Computed values

Compound & Case & Method & Remark & Result \\
\hline
SiO$_{2}$ (amorphous, surface OH: 4.1 nm⁻²) & band of the O-H stretch of OH bonded to Si (2 modes per cell) at the reacting site before the step O-H* + SiHCl3 → O-SiHCl2* + HCl, cell covering 1.5 square nanometres & r2SCAN+rVV10 & one small patch, and a learned potential made the glass & d$_{avg}$ of the bonds involved in the stretching mode 0.959 Å; Cartesian harmonic force constant k coupling the two atoms along their bond 50.8 eV/Å² \\
chlorine-terminated silicon (100)-(2×1) with one chlorine atom at each end of every dimer & band of the Si-Cl stretch of Cl bonded to Si (mixed with the motion of the slab's own bonds; the lower in wavenumber of 2 such; 7 modes per cell), cell covering 1.2 square nanometres & GGA-PBEsol & - & d$_{avg}$ of the bonds involved in the stretching mode 2.062 Å \\